Cu3CrF12 (copper chromium fluoride) (C2/c, monoclinic) / r²SCAN+U / magnetic moment: 0.00 μB per atom
CaLu2HfO6 (calcium lutetium hafnium oxide) (Pc, monoclinic) / r²SCANh / magnetic moment: 0.00 μB per atom
intermetallic Co5Pt (P4/mmm, tetragonal) / r²SCAN / magnetic moment: 1.69 μB per atom
intermetallic ZrPd2 (I4/mmm, tetragonal) / r²SCAN / magnetic moment: 0.00 μB per atom
NaAlO2 (sodium aluminum oxide) (P63/mmc, hexagonal) / r²SCAN / magnetic moment: 0.00 μB per atom
Rb2MnSe2 (rubidium manganese selenide) (Ibam, orthorhombic) / GGA-PBE / magnetic moment: 0.00 μB per atom
Mg8O8S3 (P-4, tetragonal) / r²SCAN+rVV10 / magnetic moment: 0.00 μB per atom
Ca2La2GaBr5 (calcium lanthanum gallium bromide) (C2/m, monoclinic) / rev-vdW-DF2 / magnetic moment: 0.00 μB per atom
Hg10Te9 (mercury telluride) (P3m1, trigonal) / r²SCAN / magnetic moment: 0.00 μB per atom
intermetallic TiTaRu2 (Fm-3m, cubic) / GGA-PBE / magnetic moment: 0.00 μB per atom
Mg3BN3 (P63/mmc) / r²SCANh / magnetic moment: 0.00 μB per atom
Fe2Se5 (iron selenide) (Cmm2, orthorhombic) / r²SCAN / magnetic moment: 0.00 μB per atom
Ba14Tm5TaO24 (barium thulium tantalum oxide) (R-3, rhombohedral) / HSE (remark: 4f moments left out) / magnetic moment: 0.00 μB per atom
RbInMo2O8 (rubidium indium molybdenum oxide) (P-3m1, trigonal) / r²SCAN / magnetic moment: 0.00 μB per atom
intermetallic Gd6Cu2Al (Immm, orthorhombic) / r²SCAN / magnetic moment: 0.00 μB per atom
Co2Rh4ZnGa (R-3m) / GGA-PBE / magnetic moment: 0.83 μB per atom
Li3Zn4Fe3O10 (Pm) / r²SCAN+U / magnetic moment: 0.00 μB per atom
N2S3O5 (Cm, monoclinic) / rev-vdW-DF2 / magnetic moment: 0.00 μB per atom
Sc2Ti3Ni9In5 (C2) / r²SCAN / magnetic moment: 0.00 μB per atom
HfTe3 (hafnium telluride) (P21/m, monoclinic) / GGA-PBE / magnetic moment: 0.00 μB per atom
NbTc2Ge (niobium technetium germanide) (Fm-3m, cubic) / r²SCAN / magnetic moment: 0.00 μB per atom
Sr2CdAs2 (strontium cadmium arsenide) (Cmc21, orthorhombic) / r²SCAN+rVV10 / magnetic moment: 0.00 μB per atom
VPO4 (I-4, tetragonal) / GGA-PBE / magnetic moment: 0.33 μB per atom
TlReCl6 (thallium rhenium chloride) (P42/mmc, tetragonal) / r²SCAN+rVV10 / magnetic moment: 0.25 μB per atom